Computed values

formula & space group & case & method & result & observed \\
\hline
orthorhombic barium monosilicide & #63 & - & DFT (PBE) & net spin moment 0.00 μ_B/atom & - \\
tetragonal Fe$_{4}$ZrN$_{5}$ & #82 & - & r2SCAN meta-GGA & calculated density 5.42 g/cm^3; E$_{hull}$ (compound itself excluded from the hull) 79 meV atom⁻¹; energy of cohesion 5.28 eV atom⁻¹; electronic DOS g(E$_{F}$) 0.32 per eV per atom & - \\
orthorhombic thallium(I) nitrite & #36 & - & DFT (PBEsol) & calculated density 5.86 g/cm^3 & TlNO2 (Pm-3m): density 5.7 g/cm³ (298 K) \\
CuSi2N3 & Imm2 & - & r2SCAN meta-GGA & V/N 9.7 Å^3/atom & - \\
tetragonal K$_{4}$Ru$_{2}$TaNbO$_{12}$ & #123 & - & r²SCAN+rVV10 & largest local moment 1.38 Bohr magnetons; μ_0M_s 0.00 T; spin polarization ratio at the Fermi energy (absolute value) 11 %; magnetic energy difference ΔE = E$_{other}$ − E$_{FM}$ (lowest-energy other order) -162 meV per magnetic atom & - \\
rhombohedral LiFeO$_{3}$ & #161 & - & r²SCAN+U & largest local moment 2.71 Bohr magnetons; μ_0M_s 0.80 T; magnetic energy difference ΔE = E$_{other}$ − E$_{FM}$ (lowest-energy other order) 15 meV per magnetic atom & - \\
monoclinic cadmium(II) oxalate & #14 & gap: HSE06, wavelength: 589, thickness: 500 & r²SCAN with independent particles and HSE06's gap, at 589 nm & refractive index at 589 nm (for photon energies below the direct gap) 1.74; double refraction at 589 nm (if that is longer than the direct-gap wavelength) 0.311 & - \\
monoclinic mercuric bromoiodide & #7 & - & r²SCAN+D4 & net spin moment 0.00 μ_B/atom & - \\
KTlTe2 & I-4 & - & HSE06 hybrid DFT & computed smallest direct band-gap energy E$_{g}$,dir 0.60 eV & - \\
monoclinic LaOsIr$_{3}$B$_{4}$ & #3 & - & DFT (PBE) & computed bandgap 0.00 eV & - \\
orthorhombic W$_{3}$OsB$_{2}$ & #42 & - & r2SCAN meta-GGA & computed bandgap 0.00 eV & - \\
triclinic PdPt$_{2}$I$_{6}$ & #2 & - & r²SCAN+rVV10 & V/N 32.2 Å^3/atom & - \\
tetragonal RuAl$_{2}$ & #139 & - & r2SCAN meta-GGA & bulk modulus (K) 185 GPa; shear modulus 139 GPa; tensile modulus 333 GPa & - \\
monoclinic GeH$_{2}$S$_{3}$ & #9 & - & r2SCAN meta-GGA & E$_{form}$ -0.28 eV atom⁻¹ & - \\
cubic LiTlS & #198 & - & r2SCAN meta-GGA & net spin moment 0.00 μ_B/atom & - \\
FeCo4 & Pnma & - & DFT (PBE) & net spin moment 1.77 μ_B/atom & Fe0.2Co0.8 (alloy): saturation moment per atom 1.95 μB \\